First-principles data

SiO₂(101) (α-cristobalite, single SiOH: 4.9 nm⁻²), C atom (in C5H13OSi; bonded to 3 H and Si; one of 2 alike) of the adsorbed product of the step O-SiMe2(NMe2)* + iPrOH → O-SiMe2(OiPr)* + HNMe2 (earlier: SiMe2(NMe2)2 binds at O-H and loses NMe2 as HNMe2), coverage 0.61 per nm² by r²SCAN ΔSCF on r²SCAN+rVV10 geometries (remark: its lab check passed, but had no case like this; the product may have lower forms) → C 1s binding energy (referenced to the vacuum level of the adsorbate-free surface, calibrated to one measured line) 290.12 eV